Calculated properties

With r²SCAN ΔSCF, we obtain for the complex formed by oxygen on the nitrogen site and a vacant nitrogen site in AlN (charge -2, atom: N with 4 Al at 1.83 to 1.91 Å, 3.2 Å from the defect) (remark: such values missed their lab check) a core-level N 1s binding-energy shift (relative to the perfect crystal) of -1.43 eV, an initial-state part of the N 1s shift (relative to the perfect crystal) of -1.28 eV and a final-state (screening) part of the N 1s shift (relative to the perfect crystal) of -0.15 eV. Calculations on an N atom (in C8H24N4Ta; bonded to 2 C and Ta) of the adsorbed product of the step Ta(NMe2)5 → Ta(NMe2)4* + NMe2* on Ru(0001) (clean surface) (coverage 0.99 × 10¹⁴ cm⁻²) with PBEsol ΔSCF on r²SCAN+rVV10 geometries (remark: not checked against measurements; the product may have lower forms; the hole is probably overscreened in this small cell; a charge-transfer final state, so the main line may lie higher) yield a core-level N 1s binding-energy shift (relative to N bonded to 2 C and Ta in gaseous Ta(NMe2)5, the mean over its unlike such atoms, after adding the adsorbate-free surface's work function) of 0.50 eV. Calculations on a vacancy of N next to a vacancy of Si in β-Si3N4 [P63/m] (charge -1, on the N site with 3 Si at 1.73 Å and the N site with 3 Si at 1.73 to 1.74 Å, atom: N with 2 Si at 1.63 Å, 1.8 Å from the defect) with HSE06 ΔSCF on r²SCAN geometries (remark: such values missed their lab check) yield a core-level N 1s binding-energy shift (relative to the same site in the perfect crystal) of -3.07 eV and a core-level N 1s binding-energy shift (relative to the mean over N's sites in the perfect crystal) of -2.97 eV. Calculations on an N atom (in C6H20HfLaN3O2; bonded to 2 C and Hf; one of 2 alike) of the adsorbed product of the step La-O-H* + Hf(NMe2)4 → La-O-Hf(NMe2)3* + HNMe2 (earlier: LaCp3 binds at O-H and loses Cp as CpH, then H2O replaces the grafted group's Cp with OH, releasing CpH (twice)) on (101) face of alpha-cristobalite SiO₂ carrying 4.9 hydroxyls per square nanometre as single silanols (coverage 0.61 × 10¹⁴ cm⁻²) with PBEsol ΔSCF on r²SCAN+rVV10 geometries (remark: not checked against measurements; the product may have lower forms; less sure, as electrons probably drifted into a level that the hole pulls down) yield a core-level N 1s binding-energy shift (relative to N bonded to 2 C and Hf in gaseous Hf(NMe2)4) of 0.20 eV. Calculations on a hydrogen interstitial defect in GaN (charge +1, atom: N with 1 H at 1.01 Å and 3 Ga at 1.95 Å, 1.0 Å from the defect) with r²SCAN ΔSCF (remark: such values missed their lab check) yield a core-level N 1s binding-energy shift (relative to the perfect crystal) of 1.32 eV, an initial-state part of the N 1s shift (relative to the perfect crystal) of 0.93 eV and a final-state (screening) part of the N 1s shift (relative to the perfect crystal) of 0.39 eV. Calculations on an N atom (in C4H13N2Si; bonded to 2 C and Si) of reacted SiH(NMe2)3 (split into C4H13N2Si (on Si) and C2H6N (on Si)) on pristine p(2×2)-reconstructed Si(100) with buckled dimers (coverage 0.85 × 10¹⁴ cm⁻²) with r²SCAN ΔSCF on r²SCAN+rVV10 geometries (remark: not checked against measurements; other products may be lower) yield a core-level N 1s binding-energy shift (relative to N bonded to 2 C and Si in gaseous SiH(NMe2)3) of 0.49 eV, an initial-state part of the N 1s shift (relative to N bonded to 2 C and Si in gaseous SiH(NMe2)3) of 2.09 eV and a final-state (screening) part of the N 1s shift (relative to N bonded to 2 C and Si in gaseous SiH(NMe2)3) of -1.60 eV. With r²SCAN ΔSCF on r²SCAN+rVV10 geometries, we obtain for an N atom (in C6H18HfN3O3; bonded to 2 C and Hf, and to Hf of the surface; one of 2 alike) of the adsorbed product of the step O-Hf(NMe2)3* + O3 → O-Hf(NMe2)2(NMeCH2-OOOH)* (earlier: Hf(NMe2)4 binds at O-H and loses NMe2 as HNMe2) on hydroxylated (1̄11) surface of monoclinic HfO₂ with 2.3 terminal and 2.3 bridging OH groups per nm² (coverage 0.76 × 10¹⁴ cm⁻²) (remark: not checked against measurements; the product may have lower forms) a core-level N 1s binding-energy shift (relative to N bonded to 2 C and Hf in gaseous Hf(NMe2)4) of 0.11 eV, an initial-state part of the N 1s shift (relative to N bonded to 2 C and Hf in gaseous Hf(NMe2)4) of 1.19 eV and a final-state (screening) part of the N 1s shift (relative to N bonded to 2 C and Hf in gaseous Hf(NMe2)4) of -1.08 eV. Calculations on an N atom (bonded to 4 Si at 1.79 to 2.03 Å; 4.6 Å from the defect's centre; 3.0 Å into the amorphous Si3N4 from the interface) at an O vacancy (charge +2; 0.4 Å into the amorphous Si3N4 from the interface) in a stack of SiO2 on Si3N4 with PBEsol ΔSCF on HSE06 geometries (remark: atoms' shifts narrowly missed their lab check; one small model of the interface) yield a core-level N 1s binding-energy shift (relative to the mean line inside the amorphous Si3N4 without the defect) of 2.05 eV, an initial-state part of the N 1s shift (relative to the mean line inside the amorphous Si3N4 without the defect) of 2.42 eV and a final-state (screening) part of the N 1s shift (relative to the mean line inside the amorphous Si3N4 without the defect) of -0.37 eV. With r²SCAN ΔSCF on r²SCAN+rVV10 geometries, we obtain for an N atom (in N2; bonded to N, and to Ir of the surface) of reacted N2O (split into N2 (on Ir) and O (on Ir)) on Ir(111) (clean surface) (coverage 0.98 × 10¹⁴ cm⁻²) (remark: not checked against measurements; other products may be lower) a core-level N 1s binding-energy shift (relative to N bonded to N and O in gaseous N2O, after adding the adsorbate-free surface's work function) of -6.39 eV, an initial-state part of the N 1s shift (relative to N bonded to N and O in gaseous N2O, after adding the adsorbate-free surface's work function) of -1.80 eV and a final-state (screening) part of the N 1s shift (relative to N bonded to N and O in gaseous N2O, after adding the adsorbate-free surface's work function) of -4.59 eV. With r²SCAN ΔSCF on r²SCAN+rVV10 geometries, we obtain for an N atom (bonded to H and 2 C, and to Si of the surface) of intact adsorbed HNEtMe on bare NiSi(010), in the setting Pnma, whose b is the shortest axis (coverage 0.89 per nm²) (remark: not checked against measurements; the thin slab distorts; the surface is metastable, as it has a lower form) a core-level N 1s binding-energy shift (relative to N bonded to H and 2 C in gaseous HNEtMe, after adding the adsorbate-free surface's work function) of 0.99 eV, an initial-state part of the N 1s shift (relative to N bonded to H and 2 C in gaseous HNEtMe, after adding the adsorbate-free surface's work function) of 3.84 eV and a final-state (screening) part of the N 1s shift (relative to N bonded to H and 2 C in gaseous HNEtMe, after adding the adsorbate-free surface's work function) of -2.85 eV. With r²SCAN ΔSCF, we obtain for the complex formed by nitrogen on the oxygen site and a vacant oxygen site in InGaZnO₄ [P2/m, no. 10] (Ga and Zn ordered in rows, charge -1, on the O site with 2 Ga at 1.88 to 2.15 Å and 2 Zn at 1.97 Å and the O site with 2 Ga at 1.90 Å and 2 Zn at 1.99 to 2.34 Å, atom: N with 2 Ga at 1.86 to 1.90 Å and 2 Zn at 1.95 to 2.03 Å, part of the defect) (remark: such values missed their lab check) a core-level N 1s binding-energy shift (relative to N on O's site at charge -1) of 0.32 eV, an initial-state part of the N 1s shift (relative to N on O's site at charge -1) of 0.44 eV and a final-state (screening) part of the N 1s shift (relative to N on O's site at charge -1) of -0.12 eV.